First-principles data

We ran one-shot HSE06 on r2SCAN+rVV10 orbitals and geometries on a vacuum-separated ZrO₂ (111) slab containing 2 cation planes and constructed from the non-centrosymmetric orthorhombic structure (space group Pca2_1) (c as polar axis, both surfaces F-substituted, each with 4 × (2 F for one O) per 46 Å², P+ and P− faces as cut) (remark: not checked against measurements; the film left that phase as it relaxed, and what it became depends on the search; the phase may yet survive in DFT; the k-mesh can miss a band edge) and found that its ionisation energy (polarization's positive face) is 10.42 eV, its ionisation energy (polarization's negative face) is 9.99 eV, its electron affinity (polarization's positive face) is 4.25 eV, its electron affinity (polarization's negative face) is 3.82 eV and its calculated band gap (counting any surface states) is 6.17 eV.